Pd₃VSe₄ (palladium vanadium selenide) (P4̄3m) by r²SCAN+rVV10 -> unscreened plasma energy of the conduction electrons 2.41 eV, lowest-energy plasmon 15.08 eV, solar absorptance at zero transmittance 60 %, visible transmittance T_vis at a film thickness of 10 nm 55 %, average interband ε₂ between 800 and 2500 nm 13